Calculated properties

NaLi3Mn2Br4Cl4 [Pm, monoclinic] | r²SCAN | theoretical band gap: 2.96 eV
LaSb2 [P4/nmm, tetragonal] | r²SCAN (remark: doubtful: it relaxed to a cell whose proportions differ from the given one's by over 8%) | theoretical band gap: 0.00 eV; vs observed: LaSb2 (Cmce): band gap = 0 eV (a metal, no gap)
Sc3Ru2Ir(110) surface [P4/mmm, tetragonal], film 4.5 angstroms in thickness | r²SCAN | theoretical band gap: 0.00 eV
Ti2RuSi2, (100)-oriented film, roughly 9 angstroms thick, using the ordered phase's crystallographic axes, outermost titanium atoms replaced by vanadium | HISS | theoretical band gap: 0.00 eV
Co2Pd2Ni5, (100)-oriented film, roughly 10 angstroms thick, using the ordered phase's crystallographic axes, outermost cobalt atoms replaced by platinum | HSE | theoretical band gap: 0.00 eV
BaGaSnSb3 [P21/m] | GAM | theoretical band gap: 0.00 eV
HfTa2MoC4 [C2/m], (010) surface, 6.3 Å film | r²SCAN+SOC | theoretical band gap: 0.00 eV
LaSeCl(100) surface [Pnma, orthorhombic], film 15.0 angstroms in thickness | HSE | theoretical band gap: 2.02 eV
W2Mo3S4Se6 [Cm, monoclinic], two-dimensional structure, number of layers: 2 | HSE06+D3(BJ) | theoretical band gap: 1.70 eV
CsAuS [Cmcm], (100) surface, 10.4 Å film | HISS (remark: doubtful: the k-mesh, or the interpolation on it, may be too coarse) | theoretical band gap: 3.05 eV
Ca2Ga3Al [Cm, monoclinic] | HSEsol | theoretical band gap: 0.00 eV
MgBePo2 [P-4m2, tetragonal] | HSE | theoretical band gap: 1.72 eV